Computed values

Crystal & Symmetry & System & Functional & Remark & Result \\
\hline
SiC & P6$_{3}$mc & O interstitial at the Si-core 90° basal Shockley partial dislocation, 4H polytype, Burgers vector 1/3⟨1-100⟩, line along ⟨11-20⟩, glide plane (0001), core structure: glide set, with the single-period reconstruction, one defect per 12.3 Å of line & HSE06 on r2SCAN geometries & the same calculation in r2SCAN missed its lab check in Si; the clean core has a lower form, which was corrected for & binding energy to the dislocation in charge state 0 (positive = attractive) 3.59 eV \\
Si & Fd-3m & substitutional Mg on the Si site at the 90° Shockley partial dislocation, Burgers vector 1/6⟨112⟩, line along ⟨110⟩, glide plane (111), core structure: glide set, with the single-period reconstruction, one defect per 15.4 Å of line & r²SCAN & this method missed its lab check & binding energy to the dislocation (positive = attractive) at a Fermi level 0.08 eV above the VBM 1.55 eV; binding energy to the dislocation (positive = attractive) at a Fermi level 0.59 eV above the VBM 1.25 eV \\